crystal & symmetry & method & result \\
\hline
NaICl$_6$ & R-3 & DFT-HSE06 & lowest zone-center optical phonon frequency (negative if imaginary) 58.27 cm-1 \\
Mg$_2$Zn$_3$O$_5$ & I-4m2 & DFT-r2SCAN & electron band mass 0.28 mₑ \\